Computed values

Crystal; System; Theory; Remark; Harmonic ν(O-H) [1/cm]; O-H bond length [angstrom]; Bader charge of H [e]
interstitial hydrogen in amorphous InGaZnO4 quenched at 270 K/ps; charge -1 (hydroxyl), O–In bond lengths 2.14 and 2.45 Å, H to next O 2.08 Å; r2SCAN; "a learned potential made the glass; this method's wavenumbers just missed their lab check"; 3643; 0.970; 0.58
interstitial H in amorphous In-Zn-O with an In/Zn atomic ratio of 5/1; charge +1 (hydroxyl), O–In bond lengths 2.23, 2.26 and 2.28 Å, H to next O 1.91 Å; r2SCAN; "a learned potential made the glass; this method's wavenumbers just missed their lab check"; 3389; 0.984; 0.59
interstitial H in amorphous In-Zn-O with an In/Zn atomic ratio of 1/1; charge -1 (hydroxyl), O–In bond lengths 2.27, 2.31 and 2.41 Å, H to next O 2.26 Å; r2SCAN; "a learned potential made the glass; this method's wavenumbers just missed their lab check"; 3534; 0.979; 0.59
interstitial H in amorphous In-Sn-Zn oxide (In:Sn:Zn = 3:1:2); charge -1, as a hydroxyl whose O is bonded to Zn at 2.02 Å, In at 2.23 Å, In at 2.38 Å, with the next O 1.47 Å from H; r2SCAN; "a learned potential made the glass; this method's wavenumbers just missed their lab check"; 2546; 1.024; 0.62